compound; symmetry; system; method; result
Tl3InP2Bi2; C2, #5; -; r2SCAN+D3(BJ); volume 32.6 Å³/atom
MgZr3; P-6m2, #187; -; DFT (PBEsol); "resistivity times mean free path, ρλ (mean over directions) 14.78 10⁻¹⁶ Ω m²; resistivity times mean free path, ρλ (in the basal plane) 12.75 10⁻¹⁶ Ω m²; resistivity times mean free path, ρλ (along c) 21.66 10⁻¹⁶ Ω m²; Poisson's ratio (Hill average) 0.357; longitudinal speed of sound in a polycrystal 4.433 km/s; transverse speed of sound in a polycrystal 2.089 km/s"
Li7TaO6; R3, #146; +2.4% axial strain in the [0001] direction; AM05; volume 9.4 Å³/atom
Ba2Sr3LaCa6; I4mm, #107; -; DFT (r2SCAN); volume 49.1 Å³/atom